First-principles data

Calculations on gaseous Nb(iPr)Cl4⁻ (doublet, anion of: tetrachloro(isopropyl)niobium) with ωB97X-D3(BJ) yield a θ_max(Cl–Nb–Cl) of 179 deg.